According to r2SCAN+rVV10, a rearranged form of amorphous InGaZnO4 with OH, after replacing 3.4 OH per nm² by Cl (1.16 nm² cell) (remark: a rebuilt layer, which a real surface needn't reach; one patch of a glass that a learned potential made) has a mean atoms-in-molecules (AIM) charge by Bader partitioning for added Cl with Ga coordination number 1 of -0.61 e and an average Cl–Ga distance for added Cl with 1 bonded Ga neighbours of 2.145 Å.
According to transition-state theory on ωB97M-V//r2SCAN+rVV10, tetrakis(tert-butoxo)hafnium adsorbed on a full inhibitor layer of acetic acid (bound by AcOH + OH* → C2H3O2* + H2O; 3.4 per nm²), less one molecule per cell, on OH-terminated amorphous SiO2 (4.1 OH nm⁻²) (10 Pa gas pressure, 1.45 nm² cell) (remark: not checked against measurements; one patch of a glass that a learned potential made; the slab has a lower form; with estimated vibrations) has a log10 of the equilibrium fractional coverage by the intact molecule at 250 °C, ignoring reactions of -7.7.